Calculated properties

NiCu3In2 (space group P-3m1) (+1.2% biaxial strain in the (10-10) plane) was studied in BLYP, where its density of states within about 0.2 eV of the Fermi level equals 0.326 states/eV per atom, its energy relative to the unstrained cell equals 1.751 meV/atom and its mean in-plane stress, positive in tension equals 1.151 GPa.

Within hybrid DFT (HSE06), TaVN2 (space group P-6) (remark: doubtful: it includes the strain energy of another functional's geometry) is found to have a formation energy of -1.22 eV per atom.

Within HISS+SOC, AsAuBa₂ (space group Fm3̄m) is found to have a theoretical band gap of 0.98 eV.

Within DFT (r2SCAN), Rh3NiGa2 (space group P2/m) (on the lattice of Rh3PtGa2) (remark: without LO-TO splitting) is found to have a highest zone-center phonon frequency of 221 cm⁻¹.